Computed values

When the (102) facet of tetragonal lithium aluminum selenide (I-42d) is calculated with r2SCAN, the surface energy σ is 0.6 J/m^2. When the (101) surface of ZrNiSi (Pnma) (no spin) is calculated with r2SCAN, the surface energy σ is 2.1 J/m^2.